Formula, Space group, System, Theory, Remark, Result
AlN(10-10) with OH and H coadsorbed one per site on all first-layer Al and N atoms respectively, -, "band of the Al-O stretch of OH bonded to Al (mixed with the motion of the slab's own bonds; 2 modes per cell) at the reacting site after the step O-H* + SiMe3(NMe2) → O-SiMe3* + HNMe2, lateral cell size 0.9 nm²", rev-vdW-DF2, not checked against measurements; the product may have lower forms, surface-normal component of the infrared intensity per cell 45 km/mol
reaction Mo(CH2CHCH2)Cp(CO)2* + O* → Mo(cyclo[CCHCHCHCH])(CH2CHCH2)(CO)2* + OH* on Mo(321) precovered with 10.8 O per nm², -, simulation cell of 1.67 nm² in the surface plane, harmonic transition-state theory on RPBE//rev-vdW-DF2, "an adsorbed state may be short-lived; it may split as it lands; may be too fast, as any rise to the separated fragments isn't counted", "log10 k_fwd (s⁻¹ per site, unit coverages) at 200 °C -12.6; log10 k_fwd (s⁻¹ per site, unit coverages) at 300 °C -8.2; log10 k_fwd (s⁻¹ per site, unit coverages) at 400 °C -5.2"
(100) silicon with a 2×1 dimer reconstruction and every dimer atom singly Cl-terminated, -, "etch step Cl(g) → Cl (on the site's own Si and its neighbour Si), with the surface's Si-Si (the named bond) parted (the first reaction of Cl• near the Si-Si dimer bond of (*Si)2(*SiCl)SiCl; doped with As; As in place of a subsurface Si, two bonds from the site), periodic slab with a lateral area of 1.18 nm²", r2SCAN+rVV10, "for very heavy doping, and the dopant's effect is uncertain by about 0.1 eV; its k-points omit Γ, so the gap may be too wide", "theoretical band gap of the thin slab with adsorbed products, including surface states 1.39 eV"
C, Fd-3m, "Co on C's site, charge -1, spin 1, about C3v symmetry, nucleus: Co with 4 C at 1.76 Å, part of the defect and with the most spin", DD-PBE0 on HSE06 geometries, -, Voronoi spin population of the atom 1.207 electrons